{"formula": "rhombohedral Bi1 K1 S1 Se1", "sg": "R3m", "case": "neutral S_Se, 28-atom cell, μ_i = μ_i(pure element)", "xc": "r2SCAN meta-GGA", "formation energy [eV]": -0.03}
{"formula": "tetragonal Fe1 Ni2 Rh1(100) surface", "sg": "I4/mmm", "case": "d_slab = 8.9 Å", "xc": "HSE12s", "work function [eV]": 4.10}
{"formula": "Te3As4", "sg": "R-3m", "xc": "SOGGA", "remark": "doubtful", "density of states within about 0.4 eV of the Fermi level [states/eV per atom]": 0.225}
{"formula": "monoclinic Ag1 In1 O8 Se2", "sg": "C2/m", "xc": "DFT (PBEsol)", "shear modulus (Hill average) [GPa]": 19.04, "Young's modulus (Hill average) [GPa]": 48.86, "Poisson's ratio (Hill average)": 0.283, "longitudinal speed of sound in a polycrystal [km/s]": 3.624, "transverse speed of sound in a polycrystal [km/s]": 1.994, "elastic Debye temperature [K]": 270.1}
{"formula": "orthorhombic Ga3 In3 La1 Y2", "sg": "Amm2", "xc": "r2SCAN meta-GGA", "volume [Å³/atom]": 23.9}
{"formula": "orthorhombic Pb4 S4 Se1 Sn1(010) surface", "sg": "Imm2", "case": "d_slab = 11.8 Å", "xc": "HSE06 hybrid DFT", "surface energy [J/m2]": 0.06}
{"formula": "monoclinic Br6 Ca2 Hg1", "sg": "C2/m", "xc": "r2SCAN+D3(BJ)", "lattice constant a [Å]": 14.48, "lattice constant b [Å]": 4.165, "lattice constant c [Å]": 9.586}
{"formula": "hexagonal Co1 Si1 V1", "sg": "P63mc", "case": "W_V, 1/12 substitution", "xc": "r2SCAN meta-GGA", "density of states within about 0.4 eV of the Fermi level [states/eV per atom]": 0.492}
{"formula": "Y4Bi2AsTe", "sg": "P2/m", "xc": "HSE06 hybrid DFT", "density of states within about 0.4 eV of the Fermi level [states/eV per atom]": 0.264}
{"formula": "TaCo2Ni", "sg": "P4/mmm", "xc": "PBEsol+DMFT", "largest lasting moment of a d shell in the paramagnet [μB]": 0.263, "largest instantaneous moment of a d shell [μB]": 1.432}
{"formula": "monoclinic scandium(III) telluride(010) surface", "sg": "C2/m", "case": "d_slab = 18.2 Å", "xc": "r2SCAN meta-GGA", "surface energy [J/m2]": 0.36}
{"formula": "Mg3CdTe4", "sg": "P-4m2", "case": "Sb substituting for Te (next to 2 Cd and 2 Mg), 1 in 16", "xc": "SCAN+rVV10", "computed gap between filled and empty levels [eV]": 0.000}
{"formula": "As9SeS5", "sg": "Cm", "xc": "rev-vdW-DF2", "formation energy [eV/atom]": -0.08}
{"formula": "hexagonal Bi1 Ca1(10-10) surface", "sg": "P63/mmc", "case": "d_slab = 16.8 Å", "xc": "SG4", "remark": "doubtful", "density of states within about 0.2 eV of the Fermi level [states/eV per atom]": 0.361}
{"formula": "Mn2Fe2Co3", "sg": "I4/mmm", "case": "(101) surface, 8.2 Å film", "xc": "DFT (PBEsol)", "remark": "doubtful", "net magnetic moment [μB/atom]": 1.85}
{"formula": "Au4In3Sn3Sb2", "sg": "Cm", "case": "neutral Au vacancy (next to 5 In and 3 Sb), 36-atom cell", "xc": "vdW-DF-C09", "density of states within about 0.4 eV of the Fermi level [states/eV per atom]": 0.413}
{"formula": "trigonal Pd1 Te4 Ti1", "sg": "P-3m1", "case": "Zr_Ti, 1/4 substitution", "xc": "SCAN+rVV10", "substitution energy [eV]": -0.62}
{"formula": "Pd8InAl2", "sg": "C2/m", "xc": "HSE06 hybrid DFT", "remark": "doubtful: it includes the strain energy of another functional's geometry", "formation energy [eV/atom]": -0.78}
{"formula": "monoclinic Co2 Ge4 Ni2 Ti1 Zr3", "sg": "Pm", "xc": "DFT (PBEsol)", "density of states within about 0.4 eV of the Fermi level [states/eV per atom]": 0.690, "energy of mixing from Zr2CoNiGe2 and Ti2CoNiGe2 in the Pmc21 structure [meV/atom]": 6.592}
{"formula": "orthorhombic Al3 Co3 Ga1 Ir1", "sg": "Pmmm", "xc": "PET-OMat-S (machine-learned potential)", "shear modulus (Hill average) [GPa]": 89.95, "Young's modulus (Hill average) [GPa]": 232.0, "highest zone-centre vibration of the computed cell [cm⁻¹]": 393.9, "energy of mixing from Co3IrAl4 and Co3IrGa4 in the Pmmm structure [meV/atom]": -16.23, "Poisson's ratio (Hill average)": 0.289, "longitudinal speed of sound in a polycrystal [km/s]": 5.882}
{"formula": "monoclinic Pt2 Rh2 Ti3", "sg": "C2/m", "xc": "HISS", "density of states within about 0.4 eV of the Fermi level [states/eV per atom]": 0.464}
{"formula": "At4 Ba4 Pb1", "case": "thin (001)-oriented layer, around 11 Å in thickness, indices relative to the ordered structure's axes, outermost At exchanged for Cl", "xc": "HSE06 hybrid DFT", "computed band gap [eV]": 0.98}
{"formula": "orthorhombic Br1 Co1 Te1", "sg": "Pmmn", "xc": "DFT-LDA", "remark": "doubtful", "density of states within about 0.2 eV of the Fermi level [states/eV per atom]": 0.600}
{"formula": "tetragonal Cu1 Ge2 Hf1(100) surface", "sg": "P4/nmm", "case": "d_slab = 3.8 Å", "xc": "r2SCAN meta-GGA", "mean distance to the nearest neighbour [Å]": 2.490, "distance between the film's outermost nuclei [Å]": 2.807, "shortest distance between two atoms [Å]": 2.334}